DFT results

| Crystal | Theory | Remark | Result |
|---|---|---|---|
| isolated Ru adatom on Ta(110) whose top layer contains Ir at a fraction of 1/4 | RPBE | not checked against measurements; the added element's arrangement is assumed | hopping diffusion barrier E_hop along the lowest-barrier direction 0.766 eV; Ea (exchange mechanism, adatom with surface atom) 0.712 eV |
| a single Ni adatom on W(100) | r2SCAN+rVV10 | this method missed its lab check on barriers; a lower route may have been missed; the slab's magnetism may be an artefact | hopping diffusion barrier E_hop along the lowest-barrier direction 1.097 eV |
| a single Cu adatom on Si(100)-(2×1), with one Cl on each dimer atom | GGA-PBEsol | the same calculation in r2SCAN+rVV10 missed its lab check on barriers; the adatom is metastable, as it's lower once it enters or rearranges the surface | hopping diffusion barrier E_hop along the lowest-barrier direction 0.282 eV |
| single Mo adatom on a 2-ML pseudomorphic Ag film on Mo(110) | RPBE | not checked against measurements; a lower site may have been missed; the added element's arrangement is assumed | hopping diffusion barrier E_hop along the lowest-barrier direction 0.094 eV; Ea (exchange mechanism, adatom with surface atom) 0.385 eV |
| Ir adatom on Ir(111), 3% biaxial compression | GGA-PBEsol | not checked against measurements | hopping diffusion barrier E_hop along the lowest-barrier direction 0.342 eV |
| a single Ru adatom on Ru(0001) with Cu in a quarter of its top layer | GGA-PBEsol | not checked against measurements; the added element's arrangement is assumed | hopping diffusion barrier E_hop along the lowest-barrier direction 1.305 eV |
| individual Na atom on the (100) surface of Cu | r2SCAN+rVV10 | this method missed its lab check on barriers | hopping diffusion barrier E_hop along the lowest-barrier direction 0.076 eV |
| isolated Mo adatom on Co(0001) whose top layer contains Ti at a fraction of 1/4 | RPBE | not checked against measurements; the added element's arrangement is assumed | hopping diffusion barrier E_hop along the lowest-barrier direction 1.206 eV; Ea (exchange mechanism, adatom with surface atom) 1.599 eV |